First-principles data

formula	space group	functional	magnetic moment per atom [μ_B/atom]
HfIrOsSc	F-43m	r2SCAN meta-GGA	0.00
ZnI₂·H₂O	P2₁	r2SCAN meta-GGA	0.00